First-principles data

CuAu-ordered GaAlAs2 (P-4m2) by G0W0@r²SCAN (with r²SCAN's spin-orbit coupling added) -> calculated Eg^dir (G0W0+SOC) 2.04 eV, calculated ΔEg (direct minus fundamental, SOC-corrected G0W0) 0.06 eV
Sc7Ni2Te2 (Imm2) by r2SCAN meta-GGA -> bulk modulus B 77 GPa
TaRu₂Be (Fm-3m) by r2SCAN meta-GGA -> net magnetization 0.00 μB per atom
PdAu₃ (I4/mmm) by the bands' velocities (r²SCAN, with PBEsol's spin-orbit correction) -> intraband plasma energy at the r2SCAN level 6.83 eV
defect chalcopyrite zinc indium telluride by r2SCAN meta-GGA -> net magnetization 0.00 μB per atom
Nb₂VC₂ (R-3m), (0001) surface by r2SCAN meta-GGA -> workfunction 4.60 eV
matlockite-type barium fluoroiodide by r2SCAN meta-GGA -> lattice contribution to the thermal conductivity at 300 K, maximized over direction (Boltzmann equation, r2SCAN functional) 1.93 W/(m K)
MnOs₃ (P6₃/mmc), (10-10) surface by r2SCAN meta-GGA -> γ_surf 2.87 J/m^2
Lu₄MgGe₄ (Pnma), (121) surface by r2SCAN meta-GGA (remark: perhaps lowered by a distortion) -> γ_surf 1.28 J/m^2
PbY₂Si₂Se₈ (Cc), (31-1) surface by r²SCAN+rVV10 -> γ_surf 0.40 J/m^2
ordered Hf₀.₇₅Ti₀.₂₅O₂ (I-42m), (100) surface by r2SCAN meta-GGA -> γ_surf 1.57 J/m^2
CaRu₂Ge₂ (I4/mmm) by r²SCAN, with independent particles -> k (film, λ = 365 nm) 2.05, index of refraction of the film at 365 nm 2.50
TlLa₄Te₃ (I4/mmm) by r²SCAN+rVV10 -> net magnetization 0.00 μB per atom
monticellite (calcium magnesium orthosilicate) by r2SCAN meta-GGA -> heat of formation -3.23 eV/atom; vs measured: formation enthalpy = -2253.1 kJ/mol, or -3.3359 eV/atom (monticellite, 298 K)
CoHf₆N₄ (Cmcm) by r2SCAN meta-GGA -> rigidity modulus 141 GPa, elastic modulus (E) 349 GPa
tetravanadium heptoxide (P-1) by HSE06 hybrid DFT -> calculated smallest direct gap 0.97 eV; vs measured: band gap = 0.15 eV